According to r2SCAN, Ba2Pd3ZnGa4 (P-4m2) has a spectral reflectance R(λ) at 450 nm of 56 %, a spectral reflectance R(λ) at 550 nm of 70 %, a spectral reflectance R(λ) at 633 nm of 66 % and a spectral reflectance R(λ) at 650 nm of 67 %. At the r2SCAN level, MgPt5Sb (P4/mmm) shows an ε_2^inter(3 eV) of 12 and an ε_2^inter(5 eV) of 5.6. At the r²SCAN+rVV10 level, the Ba-Sr-Pt compound BaSr3Pt (Cmc21, #36) shows an elastic constant C44 of 6.8 GPa, an elastic constant C55 of 10.3 GPa and an elastic constant C66 of 5.7 GPa. According to r2SCAN, strontium gallium germanide (Sr3Ga2Ge4) (C2/m, #12) has a density of states at the Fermi level of 0.072 per eV per atom. At the r2SCAN level, the Sc-Fe-In compound Sc4Fe3In16 (P4/mmm, #123) shows an electric field gradient (EFG) V_zz at scandium nuclei of 0.89 ×10²¹ V/m², an asymmetry parameter η of the Sc EFG tensor of 0.68, a Sc quadrupolar coupling magnitude of 4.72 MHz and a highest Sc NQR frequency of 0.961 MHz. According to r²SCAN+U+rVV10 shifted to the HSE06 gap, rubidium thallium vanadium chloride (RbTl2VCl6) (R-3, #148) has a lowest photon energy with direct absorption coefficient α_dir ≥ 1 μm⁻¹ of 3.63 eV, a calculated offset of the absorption onset above the band gap of 0.82 eV, a lowest photon energy with direct absorption coefficient α_dir ≥ 10 μm⁻¹ of 4.84 eV, a direct contribution to the absorption coefficient at 589 nm of 0.00 per μm and an ideal PCE at 0.5 μm absorber thickness (direct transitions only) of 1.8 %. At the r²SCAN+rVV10 level, C11H10Br2O3 (P21, #4) shows a Br 4p orbital occupancy per atom of 4.9 and a band center ε_4p − E_VBM of occupied Br states of -2.69 eV. According to r2SCAN, the Fe-Ni-Pt compound FeNi6Pt (P4/mmm, #123) has a magnetic moment of 0.98 μ_B/atom.